* TaWN2 (P-6m2): r2SCAN density of states within about 0.2 eV of the Fermi level 0.417 states/eV per atom, mean Fermi velocity 5.414 10⁵ m/s